{"compound": "hexagonal TaBeB", "space_group": "P-6m2", "method": "r²SCAN", "shear modulus μ [GPa]": 239, "E [GPa]": 546}
{"compound": "trigonal FeCr3Te6", "space_group": "P-31c", "method": "r²SCAN", "shear modulus μ [GPa]": 24, "E [GPa]": 61}
{"compound": "orthorhombic La3Ru", "space_group": "Pnma", "method": "r²SCAN", "shear modulus μ [GPa]": 13, "E [GPa]": 35}
{"compound": "monoclinic Fe2GaCrO6", "space_group": "Cm", "method": "r²SCAN+U", "shear modulus μ [GPa]": 69, "E [GPa]": 183}
{"compound": "PO2", "space_group": "Pnma", "method": "r²SCAN+rVV10", "shear modulus μ [GPa]": 38, "E [GPa]": 90}
{"compound": "trigonal LiYMo3O8", "space_group": "P3m1", "method": "r²SCAN+rVV10", "shear modulus μ [GPa]": 85, "E [GPa]": 221}
{"compound": "orthorhombic Mn3Fe", "space_group": "Immm", "method": "r²SCAN", "shear modulus μ [GPa]": 76, "E [GPa]": 178}
{"compound": "rhombohedral Na5MnOF5", "space_group": "R3m", "method": "r²SCAN+U", "shear modulus μ [GPa]": 25, "E [GPa]": 67}
{"compound": "Ac2MoO5", "space_group": "Pnma", "method": "r²SCAN", "shear modulus μ [GPa]": 38, "E [GPa]": 100}
{"compound": "Sc3Zr3Si2P4S24Cl", "space_group": "P1", "method": "r²SCAN", "shear modulus μ [GPa]": 8, "E [GPa]": 19}
{"compound": "triclinic KCN", "space_group": "P1", "method": "r²SCAN", "shear modulus μ [GPa]": 3, "E [GPa]": 8}
{"compound": "tetragonal Ba2Ge", "space_group": "P4/nmm", "method": "r²SCAN", "shear modulus μ [GPa]": 9, "E [GPa]": 23}